Computed values

According to PBEsol + Kubo-Greenwood, randomly placed Si atoms on Al sites in cubic AlNi (space group Pm3̄m) (50% of Al sites, equivalent to 25.0 per 100 total lattice sites, no thermal vibrations, isotropic average) has a residual (zero-temperature) resistivity of 13.0 μΩ-cm and a specific residual resistivity of the defects ρ_0/c of 0.52 μΩ cm per % of sites. At the r2SCAN + Kubo-Greenwood on PBEsol geometries level, randomly placed Ar atoms on W sites in W (space group Im-3m) (3.0 per 100 lattice sites, atoms at rest, averaged over directions) (remark: spin-orbit coupling, which is left out, would probably raise it) shows a residual (zero-temperature) resistivity of 41.5 μΩ-cm and a specific residual resistivity of the defects ρ_0/c of 14 μΩ cm per % of sites. According to r2SCAN + Kubo-Greenwood on PBEsol geometries, randomly placed V atoms on Rh sites in cubic Rh (space group Fm3̄m) (2.9 defects per 100 lattice sites, static lattice, directionally averaged) has a residual (zero-temperature) resistivity of 7.1 μΩ-cm and a specific residual resistivity of the defects ρ_0/c of 2.5 μΩ cm per % of sites. According to LDA + Kubo-Greenwood on PBEsol geometries, randomly placed Sn atoms on Ru sites in hexagonal Ru (space group P6₃/mmc) (6.2 defects per 100 lattice sites, static lattice, directionally averaged) has a residual (zero-temperature) resistivity of 52.7 μΩ-cm and a specific residual resistivity of the defects ρ_0/c of 8.4 μΩ cm per % of sites. According to LDA + Kubo-Greenwood on PBEsol geometries, randomly placed Nb atoms on Ir sites in cubic Ir (space group Fm3̄m) (2.9 defects per 100 lattice sites, static lattice, directionally averaged) (remark: spin-orbit coupling, which is left out, would probably raise it) has a residual (zero-temperature) resistivity of 7.3 μΩ-cm and a specific residual resistivity of the defects ρ_0/c of 2.5 μΩ cm per % of sites. According to LDA + Kubo-Greenwood on PBEsol geometries, randomly placed Nb atoms on Ni sites in orthorhombic NiSi (space group Pnma) (12% of Ni sites, equivalent to 6.2 per 100 total lattice sites, no thermal vibrations, isotropic average) (remark: a cell changed shape, which a film might not allow; not fully relaxed) has a residual (zero-temperature) resistivity of 171 μΩ-cm and a specific residual resistivity of the defects ρ_0/c of 27 μΩ cm per % of sites.